Compound & Case & Functional & Remark & Solute segregation energy from its most stable site in bulk Cu to the most favourable segregation site (negative for exothermic segregation) [eV] \\
\hline
Zn at the Σ17 (410)[001] symmetric tilt grain boundary in fcc Cu & 1.26 solute atoms per nm² & RPBE & the same calculation in r2SCAN missed its lab check & -0.18 \\